Within DFT-LDA, P substituting for S (site 1 of 3) in Mo2S3Se [P-3m1] (1 in 18) (remark: doubtful) is found to have a cell spin magnetic moment of 0.000 Bohr magnetons and a maximum spin magnetic moment on a single atom of 0.000 Bohr magnetons.
Within SCAN, a tin substitutional on aluminum (site 2 of 3) in rhombohedral GaAl<sub>3</sub>O<sub>6</sub> [No. 146] (Sn doping level: 8.33%) is found to have a cell spin magnetic moment of 1 Bohr magnetons and a maximum spin magnetic moment on a single atom of 0.361 Bohr magnetons.
A neutral tungsten vacancy (next to 6 Se) in trigonal W<sub>2</sub>SSe<sub>3</sub> [No. 164] (36-site supercell) was studied in DFT-LDA (remark: doubtful), where its cell spin magnetic moment equals 0.239 Bohr magnetons and its maximum spin magnetic moment on a single atom equals 0.026 Bohr magnetons.
Within GGA-PBE, an antimony substitutional on germanium (site 1 of 2) in monoclinic GeSi<sub>2</sub>N<sub>4</sub> [No. 6] (sublattice concentration 1/4) is found to have a cell spin magnetic moment of 0.958 Bohr magnetons and a maximum spin magnetic moment on a single atom of 0.180 Bohr magnetons.
Within r²SCAN, a palladium substitutional on rhodium in delafossite CuRhO<sub>2</sub> (Pd doping level: 25%) (remark: doubtful) is found to have a cell spin magnetic moment of 1 Bohr magnetons and a maximum spin magnetic moment on a single atom of 0.662 Bohr magnetons.
Within PBE+D3(BJ), a gallium substitutional on silicon in willemite-II Si<sub>3</sub>N<sub>4</sub> [No. 220] (sublattice concentration 1/12) (remark: doubtful) is found to have a cell spin magnetic moment of 0.010 Bohr magnetons and a maximum spin magnetic moment on a single atom of 0.001 Bohr magnetons.
Within optB88-vdW, a neutral nitrogen vacancy in a sheet of BN (in-plane strain ε<sub>xx</sub> = ε<sub>yy</sub> = +1.6%, 32 atoms per cell) is found to have a cell spin magnetic moment of 1 Bohr magnetons and a maximum spin magnetic moment on a single atom of 0.231 Bohr magnetons.
A bismuth substitutional on silicon (site 1 of 2) in tetragonal HfZrSi<sub>2</sub>O<sub>8</sub> [No. 119] (sublattice concentration 1/6) was studied in GGA-PBE, where its cell spin magnetic moment equals 1 Bohr magnetons and its maximum spin magnetic moment on a single atom equals 0.275 Bohr magnetons.
A neutral zinc vacancy in monoclinic Mg<sub>3</sub>Zn<sub>2</sub>O<sub>5</sub> [No. 12] (30-site supercell) was studied in GGA-PBEsol, where its cell spin magnetic moment equals 1.998 Bohr magnetons and its maximum spin magnetic moment on a single atom equals 0.208 Bohr magnetons.
A platinum substitutional on silver in chalcopyrite AgInS<sub>2</sub> (sublattice concentration 1/8) was studied in r²SCAN, where its cell spin magnetic moment equals 1.001 Bohr magnetons and its maximum spin magnetic moment on a single atom equals 0.526 Bohr magnetons.
Within rev-vdW-DF2, a neutral molybdenum-on-tellurium antisite (site 3 of 4) in orthorhombic WMo<sub>3</sub>Te<sub>8</sub> [No. 25] (24-site supercell) is found to have a cell spin magnetic moment of 0.003 Bohr magnetons and a maximum spin magnetic moment on a single atom of 0.001 Bohr magnetons.
A neutral Mo vacancy in WMoO6 [P4mm] (32-atom cell) was studied in GGA-PBE (remark: doubtful: the moment doesn't fit the electron count, so bands are partly filled on this k-mesh), where its cell spin magnetic moment equals 0.898 Bohr magnetons and its maximum spin magnetic moment on a single atom equals 0.139 Bohr magnetons.
A tin substitutional on antimony in monoclinic MnSbSe<sub>2</sub>I [No. 12] (Sn doping level: 16.7%) was studied in GGA-PBEsol, where its cell spin magnetic moment equals 29 Bohr magnetons and its maximum spin magnetic moment on a single atom equals 4.199 Bohr magnetons.
Within GGA-PBE, an oxygen substitutional on fluorine in hexagonal H<sub>4</sub>AsF [No. 186] (sublattice concentration 1/6) is found to have a cell spin magnetic moment of 1 Bohr magnetons.
Within AM05, a neutral barium vacancy in tetragonal BaZrO<sub>3</sub> [No. 123] (30-atom supercell at +1.5% (001) epitaxial strain) (remark: doubtful: the moment doesn't fit the electron count, so bands are partly filled on this k-mesh) is found to have a cell spin magnetic moment of 1.869 Bohr magnetons and a maximum spin magnetic moment on a single atom of 0.132 Bohr magnetons.
Within mBJ, a carbon substitutional on nitrogen (site 1 of 8) in monoclinic GeSi<sub>5</sub>N<sub>8</sub> [No. 6] (C doping level: 6.25%) is found to have a cell spin magnetic moment of 1 Bohr magnetons and a maximum spin magnetic moment on a single atom of 0.419 Bohr magnetons.